W2Mo4Co3Ru [Amm2] by r²SCAN+rVV10 (remark: doubtful: the cell and its end members may not have kept one structure) -> energy relative to the composition-weighted average of WMo2Co2 and WMo2Ru2 in their I4mm forms -6.869 meV per atom
orthorhombic WMo2CoRu [Fmm2, No. 42] by DFT-HSE06 (remark: doubtful: the cell and its end members may not have kept one structure) -> energy relative to the composition-weighted average of WMo2Co2 and WMo2Ru2 in their I4mm forms 144.9 meV per atom
orthorhombic W2Mo4CoRu3 [Amm2, No. 38] by DFT-HSE06 (remark: doubtful: the cell and its end members may not have kept one structure) -> energy relative to the composition-weighted average of WMo2Co2 and WMo2Ru2 in their I4mm forms -86.10 meV per atom